Computed values

Calculations on monoclinic In4AlP3Sb2 (No. 8) with DFT (PBEsol) yield a lattice constant a of 7.418 Å, a lattice parameter b of 4.284 Å and a c of 17.69 Å. Calculations on a Ga_Sn center in tetragonal SnSiGe2 (No. 115) (1 out of 8) with DFT (PBEsol) yield a lattice constant a of 4.085 Å, a c of 5.839 Å, a ⟨d_NN⟩ (dopant site, 4-fold coordination) of 2.451 Å and a ΔV/V (per-atom volumes) of -1.402 %. Calculations on orthorhombic Ti2NbMoAl12 (No. 47) with DFT (PBEsol) yield a lattice constant a of 3.803 Å, a lattice parameter b of 7.602 Å and a c of 8.513 Å. With DFT (PBE), we obtain for InGaPAs (Pmn21) a lattice constant a of 4.140 Å, a lattice parameter b of 8.269 Å, a c of 5.847 Å, a mass per unit volume of 4.819 g/cc, an avg. NN distance r_NN of 2.456 Å and a minimum interatomic distance of 2.383 Å. Calculations on a Si_As center (next to 1 B) in trigonal Al2BAs3 (No. 156) (1 out of 12) with DFT (PBEsol) yield a lattice constant a of 3.779 Å, a c of 9.565 Å, a mean separation between the doped site and its nearest neighbour (NN) of 1.995 Å and a ΔV/V (per-atom volumes) of -0.572 %. With PBE+D3(BJ), we obtain for a vanadium dopant on a molybdenum site (site 3 of 4) in trigonal MoSSe (No. 156) (x_V = 25%) a lattice constant a of 3.214 Å, a c of 24.50 Å, a ⟨d_NN⟩ (dopant site, 6-fold coordination) of 2.362 Å and a ΔV/V (per-atom volumes) of -1.185 %. Calculations on C substituting for N in delta′-Ti2N (I41/amd) (1 in 10) with DFT (PBEsol) yield a lattice constant a of 4.115 Å, a c of 8.789 Å, a ⟨d_NN⟩ (dopant site, 6-fold coordination) of 2.069 Å and a ΔV/V (per-atom volumes) of 0.632 %. With DFT (r2SCAN), we obtain for a K_Ba center in ThCr2Si2-type BaPd2As2 (No. 139) (1 out of 5) a lattice constant a of 4.481 Å, a c of 10.55 Å, a ⟨d_NN⟩ (dopant site, 18-fold coordination) of 3.515 Å and a ΔV/V (per-atom volumes) of -0.459 %. Calculations on Co2PtAl (I4/mmm) with DFT (PBEsol) yield a lattice constant a of 3.635 Å, a c of 7.431 Å, a mass per unit volume of 11.50 g/cc, an avg. NN distance r_NN of 2.570 Å and a minimum interatomic distance of 2.570 Å. Calculations on an As_S center (site 4 of 4) in hexagonal TaW2MoS8 (No. 187) (1 out of 24) with PBE+D3(BJ) yield a lattice constant a of 3.185 Å, a c of 24.27 Å, a ⟨d_NN⟩ (dopant site, 3-fold coordination) of 2.644 Å and a ΔV/V (per-atom volumes) of 0.389 %. Calculations on a Sb_Se center in trigonal selenium (No. 152) (1 out of 27) with DFT (PBEsol) yield a lattice constant a of 4.041 Å, a c of 5.151 Å, a ⟨d_NN⟩ (dopant site, 2-fold coordination) of 2.672 Å and a ΔV/V (per-atom volumes) of 1.062 %. With DFT (PBEsol), we obtain for hexagonal TaMoN2 (No. 174) a lattice constant a of 5.149 Å, a c of 5.734 Å, a mass per unit volume of 11.54 g/cc, an avg. NN distance r_NN of 2.053 Å and an avg. distance from Mo to its 3 NNs of 2.050 Å. With r2SCAN+D3(BJ), we obtain for a Nb_Mo center (next to 5 S and 1 Se) in monoclinic Mo4S4Se3Te (No. 6) (x_Nb = 12.5%) a lattice constant a of 5.687 Å, a lattice parameter b of 3.291 Å, a c of 12.68 Å, a ⟨d_NN⟩ (dopant site, 6-fold coordination) of 2.472 Å and a ΔV/V (per-atom volumes) of 0.281 %. With DFT (r2SCAN), we obtain for an Al_Si center (site 5 of 5) in triclinic SiGe (No. 1) (1 out of 15) a lattice constant a of 3.924 Å, a lattice parameter b of 5.558 Å, a c of 10.41 Å, a ⟨d_NN⟩ (dopant site, 4-fold coordination) of 2.446 Å and a ΔV/V (per-atom volumes) of 0.677 %. Calculations on Ag4CuAl5 (P-6m2) with DFT (PBEsol) yield a lattice constant a of 2.902 Å and a c of 21.52 Å. Calculations on a Li_Mg center (7-fold site) in trigonal magnesium antimonide (1 out of 27) with DFT (r2SCAN) yield a lattice constant a of 4.566 Å, a c of 7.214 Å, a ⟨d_NN⟩ (dopant site, 7-fold coordination) of 2.998 Å and a ΔV/V (per-atom volumes) of -0.477 %.